Simulation summary

- non-crystalline Ga₂O₃, O atom (bonded to 3 Ga at 1.82 to 1.91 Å), no defects, quench #3: r2SCAN (remark: such values missed their lab check; a learned potential made the glass) ¹⁷O C_Q 3.76 MHz, ηQ 0.47
- amorphous InGaZnO4 of low density (5.24 g/cm³), O atom (bonded to 1 Ga and 2 Zn; 2.43 Å from the defect) at an O vacancy (charge +2; the missing O was bonded to 2 Ga and 1 Zn; nearest metals Ga at 1.8 Å, Ga at 2.0 Å, Zn at 2.3 Å, Zn at 3.0 Å and Zn at 3.7 Å): LAK on r2SCAN geometries (remark: such values missed their lab check; a learned potential made the glass; includes a lasting rearrangement of the glass) ¹⁷O C_Q -4.82 MHz
- amorphous In-Ga-Zn-O (In:Ga:Zn = 1:3:6), O atom (bonded to 2 Ga and 1 Zn at 1.84 to 1.90 Å), no defects, quench #3: r2SCAN with semicore states (remark: such values missed their lab check; a learned potential made the glass) ¹⁷O C_Q 5.51 MHz
- amorphous In-Ga-Zn-O (In:Ga:Zn = 1:4:1), O atom (bonded to 1 In and 2 Ga at 1.89 to 2.18 Å), no defects, quench #1: LAK on r2SCAN geometries (remark: such values missed their lab check; a learned potential made the glass) ¹⁷O C_Q 3.66 MHz
- amorphous indium zinc oxide with an atomic In:Zn ratio of 1:3, O atom (bonded to 1 In and 3 Zn at 1.96 to 2.43 Å), no defects, quench #3: r2SCAN with semicore states (remark: such values missed their lab check; a learned potential made the glass; the sign means little, as η is near 1) ¹⁷O C_Q -3.49 MHz
- amorphous In-Ga-Zn-O (In:Ga:Zn = 2:2:1), O atom (bonded to 1 In, 1 Ga and 1 Zn; 3.31 Å from the defect) at interstitial H (charge -1; as a hydroxyl; nearest metals Ga at 2.4 Å, Zn at 2.4 Å, Ga at 2.6 Å, In at 2.8 Å and Zn at 2.9 Å): r2SCAN (remark: such values missed their lab check; a learned potential made the glass; it may ionize in a larger cell; metals trap two of the electrons, and in HSE06 such forms are almost never as stable as charge +1) ¹⁷O C_Q 4.30 MHz, ηQ 0.77
- amorphous In-Ga-Zn oxide (In:Ga:Zn = 4:1:1), O atom (bonded to 3 In and 1 Zn at 1.86 to 2.36 Å), defect-free, quenched sample 2: HSE06 on r2SCAN geometries (remark: such values missed their lab check; a learned potential made the glass) ¹⁷O C_Q 1.37 MHz
- amorphous In-Ga-Zn oxide (In:Ga:Zn = 2:3:1), O atom (bonded to 1 In and 2 Ga; 2.86 Å from the defect) at an O vacancy holding one H (charge +1; as H on metal; the missing O was bonded to 2 In, 1 Ga and 1 Zn; nearest metals Ga at 1.8 Å, In at 2.1 Å, Zn at 2.5 Å, In at 2.5 Å and In at 3.6 Å): r2SCAN (remark: such values missed their lab check; a learned potential made the glass) ¹⁷O C_Q 4.41 MHz, ηQ 0.46